Calculated properties

[r2SCAN on r2SCAN+rVV10 geometries] hydroxylated α-Al2O3(0001) surface with 15.3 bridging OH groups per nm², C atom (bonded to H, 2 C and Mg; one of 3 alike) of intact adsorbed MgCp2, 0.73 nm⁻² coverage (remark: partly dissociated, with a bond stretched by over 18%): Bader charge of C (ground state) = -0.21 e, Bader charge of C (with the core hole, counting its charge) = -1.30 e, adsorbate's gain of Bader electrons with the core hole (which overstates the charge transfer) = 0.08, range of the initial-state C 1s shifts over the like atoms (highest less lowest) = 0.08 eV
[r2SCAN on r2SCAN+rVV10 geometries] OH/H-terminated Si(100)-(2×1) (one of each per dimer, all OH on the same side of the dimer row), C atom (in a molecule with no bond to the surface; bonded to 3 C) of intact adsorbed benzaldehyde, 0.85 nm⁻² coverage (remark: the surface is metastable, as it has a lower form; at best metastable, as a reacted form is lower; less sure, as electrons probably drifted into a level that the hole pulls down): Bader charge of C (with the core hole, counting its charge) = -1.25 e, adsorbate's gain of Bader electrons with the core hole (which overstates the charge transfer) = 0.08
[r2SCAN on r2SCAN+rVV10 geometries] bare β-Si3N4(0001), C atom (bonded to 4 F) of intact adsorbed CF4, coverage 0.67 per nm² (remark: the surface is metastable, as it has a lower form; at best metastable, as a reacted form is lower; less sure, as electrons probably drifted into a level that the hole pulls down): Bader charge of C (with the core hole, counting its charge) = 1.49 e, adsorbate's gain of Bader electrons with the core hole (which overstates the charge transfer) = 0.43
[r2SCAN on r2SCAN+rVV10 geometries] Pd(111) (clean surface), C atom (in C2H6Al; bonded to 3 H and Al, and to Pd of the surface) of the adsorbed product of the step AlMe3 → AlMe2* + Me*, 0.95 nm⁻² coverage (remark: the product may have lower forms): Bader charge of C (ground state) = -0.38 e, Bader charge of C (with the core hole, counting its charge) = -1.22 e, adsorbate's gain of Bader electrons with the core hole (which overstates the charge transfer) = 0.73
[r2SCAN on r2SCAN+rVV10 geometries] Cu(111) (clean surface), C atom (bonded to O and Co, and to Cu of the surface; one of 4 alike) of intact adsorbed Co2(CO)8, 1.14 nm⁻² coverage (remark: at best metastable, as a reacted form is lower): Bader charge of C (ground state) = 0.83 e, Bader charge of C (with the core hole, counting its charge) = 0.13 e, adsorbate's gain of Bader electrons with the core hole (which overstates the charge transfer) = 1.06
[r2SCAN on r2SCAN+rVV10 geometries] Ru(0001)-p(2×2)-O (θ = 1/4, hcp sites), C atom (in C8H20N2Si; bonded to 2 H, N and C; C-N 1.47 Å, C-C 1.52 Å; one of 2 alike) of reacted SiH2(NEt2)2 (split into C8H20N2Si (on O and Ru) and 2 × H (on Ru)), 0.57 nm⁻² coverage (remark: other products may be lower): Bader charge of C (ground state) = 0.37 e, Bader charge of C (with the core hole, counting its charge) = -0.74 e, adsorbate's gain of Bader electrons with the core hole (which overstates the charge transfer) = 0.36
[r2SCAN on r2SCAN+rVV10 geometries] Ta(110) (clean surface), C atom (in C6H14NSi; bonded to 3 H and C; one of 4 alike) of reacted SiH3(NiPr2) (split into C6H14NSi (on Ta) and 3 × H (on Ta)), 0.81 nm⁻² coverage (remark: other products may be lower; the hole is probably overscreened in this small cell; a charge-transfer final state, so the main line may lie higher): Bader charge of C (with the core hole, counting its charge) = -1.08 e, adsorbate's gain of Bader electrons with the core hole (which overstates the charge transfer) = 0.52
[r2SCAN on r2SCAN+rVV10 geometries] α-cristobalite SiO2(101) with 4.9 single silanols per nm², C atom (in C13H17O4Zr; bonded to H, O and 2 C; one of 2 alike) of the adsorbed product of the step O-Zr(MeCp)2(OMe)* + O3 → O-Zr(MeCp)(OMe)(MeCpO3)* (earlier: Zr(MeCp)2Me(OMe) binds at O-H and loses Me as CH4), coverage 0.61 per nm² (remark: the product may have lower forms): Bader charge of C (ground state) = 0.41 e, Bader charge of C (with the core hole, counting its charge) = -0.59 e, adsorbate's gain of Bader electrons with the core hole (which overstates the charge transfer) = 0.07, range of the initial-state C 1s shifts over the like atoms (highest less lowest) = 0.23 eV
[r2SCAN on r2SCAN+rVV10 geometries] hydroxylated monoclinic ZrO2(-111) surface (4.5 bridging OH/nm²), C atom (bonded to 2 H, N and C) of intact adsorbed (3-aminopropyl)triethoxysilane, 0.75 nm⁻² coverage (remark: a bond of the surface opens): Bader charge of C (ground state) = 0.36 e, Bader charge of C (with the core hole, counting its charge) = -0.76 e, adsorbate's gain of Bader electrons with the core hole (which overstates the charge transfer) = 0.13
[r2SCAN on r2SCAN+rVV10 geometries] bare (-111) surface of monoclinic HfO2, C atom (in C12H10Co2O6; bonded to 3 C and Co) of reacted dicobalt hexacarbonyl tert-butylacetylene (rearranged), 0.76 nm⁻² coverage (remark: other products may be lower): Bader charge of C (ground state) = -0.11 e
[r2SCAN on r2SCAN+rVV10 geometries] clean, distorted cubic TaN(100) surface, C atom (bonded to 3 H and C; one of 2 alike) of intact adsorbed AlMe2(OiPr), 0.65 nm⁻² coverage (remark: the thin slab distorts; the surface is metastable, as it has a lower form; the hole is probably overscreened in this small cell): Bader charge of C (with the core hole, counting its charge) = -1.14 e, adsorbate's gain of Bader electrons with the core hole (which overstates the charge transfer) = 0.37
[r2SCAN] ordered Hf0.5Zr0.5O2 [#7], Sc_{Hf}-C_{O} associate, polar orthorhombic phase, Hf and Zr in alternate (001) planes, charge +1, on the O site with 2 Hf at 2.04 to 2.13 Å and 1 Zr at 2.17 Å, atom: C with 2 O at 1.44 to 1.56 Å, 1 Zr at 2.17 Å, 1 Sc at 2.24 Å and 1 Hf at 2.37 Å, part of the defect (remark: the ground state's spin is unsure): Bader charge of C (ground state) = -0.04 e
[r2SCAN on r2SCAN+rVV10 geometries] W(110) (clean surface), C atom (bonded to O and Ru, and to 3 W of the surface; one of 2 alike) of intact adsorbed tricarbonyl(1,3-cyclohexadiene)ruthenium, 0.88 nm⁻² coverage (remark: partly dissociated, with a bond stretched by over 18%): Bader charge of C (ground state) = -0.07 e, Bader charge of C (with the core hole, counting its charge) = -0.63 e, adsorbate's gain of Bader electrons with the core hole (which overstates the charge transfer) = 1.04, range of the initial-state C 1s shifts over the like atoms (highest less lowest) = 0.11 eV
[r2SCAN on r2SCAN+rVV10 geometries] Co(0001) (clean surface), C atom (bonded to 3 H, and to 2 Co of the surface) of intact adsorbed AlMe2Cl, 1.19 nm⁻² coverage (remark: partly dissociated, with a bond stretched by over 18%; at best metastable, as a reacted form is lower): Bader charge of C (ground state) = -0.47 e, Bader charge of C (with the core hole, counting its charge) = -1.24 e, adsorbate's gain of Bader electrons with the core hole (which overstates the charge transfer) = 0.70
[r2SCAN on r2SCAN+rVV10 geometries] clean TiN(100) surface, C atom (in CH3O; bonded to 3 H and O) of the adsorbed product of the step MeOH → OMe* + H* (MeOH dissociates at a bond to H), 0.86 nm⁻² coverage (remark: the program warned about the relaxation's electronic state; the product may have lower forms; the hole is probably overscreened in this small cell): Bader charge of C (with the core hole, counting its charge) = -0.58 e, adsorbate's gain of Bader electrons with the core hole (which overstates the charge transfer) = 0.42
[r2SCAN on r2SCAN+rVV10 geometries] Rh(111) (clean surface), C atom (in C5H4; bonded to 2 C, and to 3 Rh of the surface) of the adsorbed product of the step C5H5* → C5H4* + H* (earlier: Cp is adsorbed alone), 1.01 nm⁻² coverage (remark: the product may have lower forms): Bader charge of C (ground state) = -0.20 e, Bader charge of C (with the core hole, counting its charge) = -0.97 e, adsorbate's gain of Bader electrons with the core hole (which overstates the charge transfer) = 1.04
[r2SCAN on r2SCAN+rVV10 geometries] hydroxylated wurtzite ZnO(10-10) with 3.0 terminal OH, 3.0 bridging OH and 3.0 H2O per nm², C atom (in C2H5Zn; bonded to 3 H and C) of the adsorbed product of the step O-H* + ZnEt2 → O-ZnEt* + C2H6, 0.75 nm⁻² coverage (remark: the product may have lower forms): Bader charge of C (ground state) = 0.02 e, Bader charge of C (with the core hole, counting its charge) = -1.08 e, adsorbate's gain of Bader electrons with the core hole (which overstates the charge transfer) = 0.13
[r2SCAN on r2SCAN+rVV10 geometries] pristine hexagonal La2O3(0001), C atom (bonded to 3 H and C) of intact adsorbed EtSH, 0.83 nm⁻² coverage (remark: at best metastable, as a reacted form is lower): Bader charge of C (ground state) = 0.03 e
[r2SCAN on r2SCAN+rVV10 geometries] adsorbate-free In2O3(111) in the bixbyite structure, C atom (bonded to 3 H and N; 4.9 Å above the adsorbate-free surface's top heavy atom; one of 2 alike) of intact adsorbed Hf(NEtMe)4, 0.56 nm⁻² coverage: Bader charge of C (ground state) = 0.37 e, Bader charge of C (with the core hole, counting its charge) = -0.74 e, adsorbate's gain of Bader electrons with the core hole (which overstates the charge transfer) = 0.16, range of the initial-state C 1s shifts over the like atoms (highest less lowest) = 0.26 eV
[r2SCAN on r2SCAN+rVV10 geometries] O-covered Ir(111) (0.25 ML, fcc sites, 2×2), C atom (bonded to H, 2 C and Ir, and to Ir of the surface) of intact adsorbed (1,5-cyclooctadiene)(ethylcyclopentadienyl)iridium, 0.98 nm⁻² coverage: Bader charge of C (ground state) = -0.20 e, Bader charge of C (with the core hole, counting its charge) = -1.07 e, adsorbate's gain of Bader electrons with the core hole (which overstates the charge transfer) = 0.63